PET-MAD, on structures that it relaxed and DFT didn't predicts that a (1 1 3)-oriented surface of B7Co4Nb3 (space group No. 63) (remark: on (113), with the saddle 0.47 eV below the gas) has a dissociative adsorption barrier of gas-phase H2O (MLIP, on MLIP-relaxed structures) of 0.00 eV.

PET-MAD, on structures that it relaxed and DFT didn't gives a (0 1 0)-oriented surface of O10Sn3Ti2 (space group No. 35) (remark: on (010), with the saddle 0.95 eV below the gas) a dissociative adsorption barrier of gas-phase H2O (MLIP, on MLIP-relaxed structures) of 0.00 eV.

PET-MAD, on structures that it relaxed and DFT didn't gives a (0001)-oriented surface of BMg2 (space group No. 164) (remark: on the second side of (0001), with the saddle 0.35 eV below the gas) a dissociative adsorption barrier of gas-phase H2O (MLIP, on MLIP-relaxed structures) of 0.00 eV.

PET-MAD, on structures that it relaxed and DFT didn't predicts that a (1 1 2)-oriented surface of AsIn4Se3 (space group No. 139) (remark: on (112), O next to In, H to As) has a dissociative adsorption barrier of gas-phase H2O (MLIP, on MLIP-relaxed structures) of 0.33 eV, a dissociation barrier of adsorbed H2O (MLIP, on MLIP-relaxed structures) of 0.78 eV, a transition-state energy for H2O dissociation (MLIP energies and geometries) of 0.329 eV and an E_ads(dissociated H2O, adjacent fragments, MLIP//MLIP) of 0.10 eV.